Relaxed structures from a DFT study of a free-standing (101) film of 4 cation layers cut from anatase (I41/amd) TiO2; 2×1 cell, with 1 × (O replaced by 2 Cl) on each face per 39 Å² cell

They can include metastable forms, forms that only their symmetry keeps from distorting, and reference structures, such as a clean host or a free molecule. Many lattices were held, and may come from another functional. Learned potentials proposed many of the starting structures, and made any amorphous part.

A film (4 Cl, 30 O and 16 Ti atoms), relaxed in r2SCAN+rVV10:
50
Lattice="7.5494 0 0 1.8873 5.1251 0 0 0 30.1" pbc="T T F"
Cl 1.892 0.367 6.991
Cl 7.536 3.005 8.037
O 3.824 2.941 8.599
Ti 3.803 4.69 9.059
O 3.794 0.008 9.377
O 1.882 5.11 9.419
Ti 7.514 4.747 9.562
O 1.895 1.491 10.049
O 5.678 1.448 10.098
Ti 3.763 1.915 10.088
Ti 7.636 1.691 10.307
O 7.543 3.618 10.939
O 3.77 3.707 10.933
O 7.574 1.444 12.131
O 3.783 1.488 12.099
Ti 3.783 3.331 12.741
Ti 7.539 3.277 12.959
O 1.885 3.668 13.009
O 5.671 3.682 12.975
O 1.896 0.03 13.582
O 5.665 0.012 13.581
Ti 3.774 0.441 13.651
Ti 7.569 0.341 13.803
O 3.782 2.24 14.452
O 7.537 2.223 14.482
O 7.548 0.047 15.648
O 3.793 0.063 15.619
Ti 3.761 1.946 16.297
Ti 7.557 1.846 16.449
O 1.884 2.257 16.518
O 5.665 2.275 16.518
O 3.783 3.744 17.091
O 7.546 3.73 17.126
Ti 5.679 4.135 17.141
Ti 1.886 4.08 17.359
O 3.757 0.842 17.969
O 7.547 0.799 18.001
O 1.899 3.705 19.167
O 5.674 3.793 19.162
Ti 3.694 0.595 19.794
Ti 7.567 0.372 20.012
O 5.652 0.838 20.003
O 1.886 0.795 20.051
Ti 5.703 2.664 20.539
O 3.786 2.301 20.682
O 7.536 2.279 20.723
Ti 1.865 2.721 21.041
O 1.845 4.47 21.501
Cl 5.681 4.407 22.064
Cl 1.886 1.918 23.109

A film (4 Cl, 30 O and 16 Ti atoms), relaxed in r2SCAN+rVV10:
50
Lattice="7.5494 0 0 1.8873 5.1251 0 0 0 30.1" pbc="T T F"
Cl 5.673 0.362 7.005
Cl 3.769 2.998 8.044
O 7.602 2.932 8.61
Ti 7.584 4.671 9.072
O 0.021 0.002 9.387
O 5.659 5.11 9.42
Ti 3.733 4.755 9.564
O 1.906 1.448 10.101
O 5.672 1.494 10.06
Ti 7.542 1.919 10.12
Ti 3.871 1.689 10.284
O 3.766 3.621 10.941
O 7.549 3.704 10.942
O 3.797 1.448 12.125
O 7.563 1.488 12.112
Ti 7.569 3.291 12.765
Ti 3.744 3.315 12.937
O 1.896 3.672 12.989
O 5.662 3.679 12.996
O 1.892 0.015 13.583
O 5.671 0.034 13.587
Ti 3.816 0.345 13.728
Ti 7.541 0.449 13.735
O 3.774 2.234 14.468
O 7.545 2.237 14.469
O 3.781 0.062 15.632
O 7.56 0.058 15.631
Ti 7.563 1.846 16.366
Ti 3.739 1.95 16.373
O 1.884 2.261 16.513
O 5.663 2.281 16.517
O 3.78 3.741 17.105
O 7.546 3.748 17.112
Ti 5.698 4.106 17.164
Ti 1.873 4.129 17.335
O 3.758 0.847 17.975
O 7.542 0.808 17.988
O 1.894 3.717 19.158
O 5.676 3.799 19.16
Ti 3.684 0.606 19.816
Ti 7.563 0.377 19.981
O 1.883 0.802 20.04
O 5.649 0.848 19.999
Ti 5.71 2.665 20.537
O 3.784 2.31 20.681
O 7.534 2.294 20.713
Ti 1.858 2.749 21.029
O 1.84 4.489 21.491
Cl 5.674 4.422 22.056
Cl 1.88 1.933 23.095
